Computed values

Compound  Space group  System  Theory  Remark  Result
clean Cu(111) surface  -  reaction [C5H7O2]* + HfI4 → I* + [C5H7O2]HfI3* at a full inhibitor layer of acetylacetone (enol) (bound by Hacac → C5H7O2* + ½ H2; 2.7 per nm²), 1.48 nm² cell  rev-vdW-DF2//r²SCAN+rVV10  not checked against measurements; from a constrained structure, not a true saddle; the top may be a constrained point on the way into the layer  transition-state energy relative to the separated reactants -0.18 eV
amorphous InGaZnO4 of low density (5.24 g/cm³)  -  O atom (bonded to 2 In and 2 Zn at 1.89 to 2.38 Å), defect-free, quenched sample 3  HSE06 on r²SCAN geometries  such values missed their lab check; a learned potential made the glass  ¹⁷O quadrupole coupling C_Q (eQV_zz/h) -2.19 MHz
Cl-terminated Si(100)-(2×1) (one Cl per dimer atom)  -  reacted HfF4 (turned into ClF4Hf (with Cl from the slab, on Si)), coverage 0.85 per nm²  r²SCAN on r²SCAN+rVV10 geometries  other products may be lower  adsorbate-induced vacuum level shift relative to the adsorbate-free surface 0.53 eV
gas-phase dissociative ionization e⁻ + WCp(CO)(NO) → WCp(CO) + NO⁺ + 2 e⁻  -  -  B2GP-PLYP-D3(BJ)//ωB97X-D3(BJ)  not checked against measurements; a ground state's spin is unsure  minimum energy thermochemically required for the reaction at 0 K 14.03 eV
(2×1)-reconstructed Si0.5Ge0.5(100) with each dimer atom capped by one Cl  -  reaction Cl* + SiH4 → H* + SiH3Cl, 1.22 nm² cell  rev-vdW-DF2//r²SCAN+rVV10  r2SCAN+rVV10 missed its lab check on barriers; one random arrangement of the alloy  surface reaction barrier starting from the adsorbed state 1.23 eV; transition-state energy relative to the separated reactants 1.10 eV
cubic intermetallic IrAl  No. 221  free-standing (111) nanofilm (thickness 0.43 nm), 5 atomic layers, both faces Al-terminated  r2SCAN  -  relaxed interlayer distance between layers 1 and 2 from the top 0.742 angstrom; relaxed interlayer distance between layers 2 and 3 from the top 0.877 angstrom; relaxed interlayer distance between layers 3 and 4 from the top 0.877 angstrom
HNMe2 adsorbed on bare α-Al2O3(0001)  -  coverage 0.73 per nm², intact  r²SCAN+rVV10  -  adsorption energy, negative when adsorption is favourable -2.20 eV
initially clean, siloxane-capped alpha-quartz SiO2(0001) after adsorption of 2.8 × 10¹⁴ HBr molecules/cm²  -  reaction HBr(g) → HBr(surface, split or whole), 1.44 nm² cell  RPBE//r²SCAN+rVV10  not checked against measurements; a rebuilt layer, which a real surface needn't reach  mean differential reaction energy over the range from zero to this coverage -0.41 eV; mean energy of reaction for raising the coverage from 1.4 per nm² to this value -0.24 eV